Calculated properties

Task: estimate the rev-vdW-DF2//r2SCAN+rVV10 result for the etch step F(g) → F (on the site's own Ge), with the surface's Ge-Ge parted (the first reaction of F• near the Ge-Ge chain bond of (*Ge)(*GeH)GeF2; once the site has reacted with 1 HF) on Ge(110) with one H on each top Ge atom (A = 1.36 nm² per surface cell) (remark: not checked against measurements).
Answer: reaction energy referenced to the separated reactants -3.75 eV

Q: What does r2SCAN+rVV10 give for the etch step CF4(g) → CF3 (near the surface, with no covalent bond to it) + F (on 1 Ga) (CF4 breaking its C-F bond) on clean GaP(110) (A = 1.25 nm² per surface cell) (remark: not checked against measurements; its electronic state is in doubt)?
A: The reaction energy referenced to the separated reactants is 1.54 eV.

Task: estimate the r2SCAN+rVV10//rev-vdW-DF2 result for I loss from Ta(NH₂)I₅* to give Ta(NH₂)I₄* and I* on the N-terminated (101̄1) facet of epsilon-TaN (remark: this method puts whole depositions too far uphill).
Answer: energy change of the surface reaction, each species adsorbed on its own -3.76 eV

Q: What does optB88-vdW//rev-vdW-DF2 give for CHCCC(ads) → CCCC(ads) + H(ads) on RuAl(110) with mixed Al/Ru termination (remark: not checked against measurements)?
A: The energy change of the surface reaction, each species adsorbed on its own is -0.04 eV.